Calculated properties

orthorhombic Bi6Cr2O15(100) slab (space group Ccc2), outermost layer a half layer of O, subsurface O, from the bulk band edges
functional: HSE
electron affinity: 4.0 eV